Computed values

We ran HSE06 on O on N's site with added H near the interface of Si3N4 on the polar faces of GaN (3.9 Å into the GaN from interface 1, the Ga face, (0001), of GaN against Si3N4) (remark: one site in one model; not checked against measurements) and found that its H binding energy, E_F at the valence band top of GaN, reference interstitial H 4.9 Å into GaN, positive when bound is -0.87 eV, its hydrogen binding energy (> 0 if bound) relative to the interstitial 4.9 Å within GaN, E_F at mid-gap of GaN is -0.87 eV and its hydrogen binding energy (> 0 if bound) relative to the interstitial 4.9 Å within GaN, E_F at the CBM of GaN is 1.30 eV.